[MACE-MPA-0 (machine-learned potential)] SnNi (P6/mmm) (remark: without LO-TO splitting): ω_max(Γ) = 237 cm^-1
[r²SCAN] ZnSrSeO5 (C2/c), in the SrZnTeO5 lattice (remark: without LO-TO splitting): ω_max(Γ) = 641 cm^-1
[PBEsol] BiCa2Sb2 (Immm), (100) biaxial strain, ε = -1.2% (remark: without LO-TO splitting): ω_max(Γ) = 193 cm^-1
[HSE06] Zn4CaSe5 (I-4m2) (remark: without LO-TO splitting): ω_max(Γ) = 285 cm^-1
[PBEsol] InAl2 (Pmmn) (remark: without LO-TO splitting): ω_max(Γ) = 267 cm^-1
[PET-OMat-S (machine-learned potential)] RuNi (P4/mmm) (remark: without LO-TO splitting): ω_max(Γ) = 231 cm^-1
[r²SCAN] ordered ZrIn0.5Al0.5 (P4/mmm), (100) biaxial strain, ε = -1% (remark: without LO-TO splitting): ω_max(Γ) = 314 cm^-1
[PBEsol] In2ScBa (P4/mmm) (remark: without LO-TO splitting): ω_max(Γ) = 165 cm^-1
[HSE06] CaNiZnSi2 (I-4m2) (remark: without LO-TO splitting): ω_max(Γ) = 414 cm^-1
[MACE-MPA-0 (machine-learned potential)] ordered Mg0.25Cd0.5Zn0.25O (R3m), [0001], [11-20] shear strain component = +5.4% (remark: without LO-TO splitting): ω_max(Γ) = 555 cm^-1
[MACE-MPA-0 (machine-learned potential)] AlAuTe2 (I-42d) (remark: without LO-TO splitting): ω_max(Γ) = 281 cm^-1
[PBEsol] MoScN3 (Cmcm), in the YMoN3 lattice (remark: without LO-TO splitting): ω_max(Γ) = 859 cm^-1